| compound | symmetry | case | method | result |
|---|---|---|---|---|
| Al₃Ga₄P₃Sb₄ | No. 160 | - | MACE-MPA-0 (machine-learned potential) | energy of formation -0.24 eV per atom |
| Fe₅Hf | No. 216 | +2% biaxial strain in the (001) plane | DFT-PBEsol | density of states within about 0.2 eV of the Fermi level 0.837 states/eV per atom; spin polarisation near the Fermi level -20.77 %; largest spin moment on one atom 2.801 μB; magnetocrystalline anisotropy (positive for an easy axis) -0.030 meV/atom; magnetocrystalline anisotropy per volume (positive for an easy axis) -0.378 MJ/m³; orbital moment of the most magnetic element 0.051 μB |